DFT results

compound	space group	functional	remark	result
tetragonal Ga8RuSc2	P4/mmm	DFT (r2SCAN)	-	average imaginary part of the interband relative permittivity (800–2500 nm) 41
Sr2In	I4/mmm	DFT (r2SCAN)	-	B0 20 GPa
triclinic NaRbSiS3	P-1	r2SCAN+rVV10 shifted to the HSE06 gap	-	refractive index at 589 nm in a direction 12° from the a axis 1.92; refractive index at 589 nm for light polarized at 26° to b 2.01; n(589 nm) at 30° from c 2.03
tetragonal Rh3Nb2Ca	P4/mmm	DFT (r2SCAN)	-	average imaginary part of the interband relative permittivity (800–2500 nm) 43
triclinic Li3V2O10P2	P-1	r2SCAN+U shifted to the HSE06 gap	-	refractive index at 589 nm for light polarized at 22° to b 1.81; refractive index at 589 nm in a direction 25° from the a axis 1.85; n(589 nm) at 6° from c 3.00
TlGdP4O12	C2/c	DFT (r2SCAN)	-	calculated energy gap 4.99 eV
monoclinic TlSrC2O6	C2/c	DFT (r2SCAN)	-	E_form -1.76 eV/atom
cubic AlAuV6	Pm-3	DFT (r2SCAN)	-	ε2^inter(0.5 eV) 82; ε2^inter(0.75 eV) 55; ε2^inter(1 eV) 45; ε2^inter(1.25 eV) 44; ε2^inter(1.5 eV) 41; ε2^inter(2 eV) 29
rhombohedral Mo3S3Br	R-3	DFT (r2SCAN)	-	absorption cross section per unit volume of a small sphere in water from 400 to 700 nm 8.5 μm²/μm³; absorption cross section per unit volume of a small sphere in water from 700 to 1350 nm 2.2 μm²/μm³
CoMn2O6	P-31m	r2SCAN+U+rVV10 shifted to the HSE06 gap	-	no(589 nm) 3.05; refractive index for 589 nm light polarised parallel to the c-axis 2.38
tetragonal SrO2	P42/mnm	DFT (r2SCAN)	-	Vzz at the Sr nucleus 9.19 ×10²¹ V/m²; Sr-site field-gradient asymmetry parameter 0.61; abs(CQ) for Sr 67.8 MHz; highest pure quadrupole resonance frequency of strontium 10.9 MHz; Vzz at the O nucleus 29.2 ×10²¹ V/m²; O-site field-gradient asymmetry parameter 0.05
cubic NbAg3S4	P-43m	r2SCAN+rVV10	-	E(VB) − E(VB−1) 0.00 eV
rhombohedral BiLi2CsI6	R-3	r2SCAN+rVV10 shifted to the HSE06 gap	-	threshold energy for direct absorption of 1 per micrometer 3.78 eV; calculated onset energy in excess of the band gap Eg 0.10 eV; threshold energy for direct absorption of 10 per micrometer 3.81 eV; coefficient of direct absorption for 589 nm light 0.00 per μm; theoretical maximum power conversion efficiency of a 0.5 μm thick solar cell from direct absorption 0.3 %
monoclinic CrFrBr3	C2/m	r2SCAN+U+rVV10	-	electron effective mass me* along the a direction 1.9 m0; effective electron mass in the b direction 2.3 m0
CaPd6Au5	Immm	DFT (r2SCAN)	-	first-neighbor distance r(Pd–Au) 2.76 Å; first-neighbor distance r(Ca–Pd) 2.87 Å
monoclinic AuNiSb4	P21/c	DFT (r2SCAN)	-	elastic shear modulus 45.2 GPa; elastic modulus 116 GPa; Poisson's ratio 0.28; calculated density 9.02 g cm⁻³; modulus of hydrostatic compression 88.7 GPa; universal anisotropy index A^U 0.38
rhombohedral SmTlTe2	R-3m	r2SCAN+rVV10	-	Vzz at the Tl nucleus -2.62 ×10²¹ V/m²; Tl-site field-gradient asymmetry parameter 0.00; Vzz at the Te nucleus 3.24 ×10²¹ V/m²; Te-site field-gradient asymmetry parameter 0.00
orthorhombic HfMnSb2O8	Cmmm	r2SCAN+U	-	magnetization M 0.00 Bohr magnetons per atom
orthorhombic ZnAuMg	Cmcm	DFT (r2SCAN)	-	elastic constant C11 155 GPa; elastic constant C12 74.1 GPa; elastic constant C13 86.5 GPa; elastic constant C22 84.6 GPa; elastic constant C23 59.0 GPa; elastic constant C33 146 GPa
monoclinic ScCs3O3	P21/c	r2SCAN+rVV10	-	avg. Bader charge (Cs) 0.79 e; avg. Bader charge (Sc) 1.93 e; avg. Bader charge (O) -1.43 e
orthorhombic GaLu	Cmcm	DFT (r2SCAN)	metallic, and in good metals electrons carry most of the heat	ratio of bulk to shear moduli (K/G) 1.48; vl 4.04 km/s; transverse elastic wave velocity vt 2.41 km/s; average speed of sound 2.67 km/s; Debye temp. 284 K; κ_min 0.63 W/(m K)
orthorhombic ZnMg2O3	Cmc21	r2SCAN shifted to the HSE06 gap	-	refractive index along the a axis at 589 nm 1.74; refractive index nb at 589 nm 1.74; refractive index for 589 nm light polarised parallel to the c-axis 1.76
NaAlSi3O8	P-1	DFT (r2SCAN)	-	calculated Eg^dir 5.81 eV
monoclinic UB4O8	C2/c	r2SCAN+U	-	occupation n_2p per O atom 4.8; normalized first moment of the occupied O 2p projected density of states about the VBM -4.96 eV